DFT results

When a gain peak (mostly the torsion of OH bonded to Si) in the infrared difference spectrum (after less before, reacting groups only, field normal to the surface, 20 cm-1 line width) of the step O-H* + SiMe2(NMe2)2 → O-SiMe2(NMe2)* + HNMe2 on (101) surface of α-cristobalite SiO$_{2}$ with 4.9 Q³ silanols/nm² (1.6 nm² cell) is calculated with r2SCAN+rVV10 (remark: such values missed their lab check in r2SCAN+rVV10; the product may have lower forms), the harmonic vibrational wavenumber ν̃ is 1066 1/cm.
We ran DFT-r2SCAN on C on Si's site next to interstitial N in diamond cubic Si (space group Fd-3m) (charge 0, C1 symmetry, local vibrational mode: the 3rd highest of 5, mainly a stretch of Si-C) and found that its ω$_{harm}$ is 687 1/cm, its ω$_{harm}$ (64-site cell, 1 k-point) is 673 1/cm, its harmonic wavenumber after ¹⁴N → ¹⁵N isotopic substitution at the defect N atom is 686 1/cm, its vibrational frequency in the harmonic approximation with the defect's C labelled as ¹³C rather than ¹²C is 667 1/cm and its harmonic LVM frequency ω with one ³⁰Si instead of ²⁸Si at a distance of 1.73 Å from the defect N atom is 684 1/cm.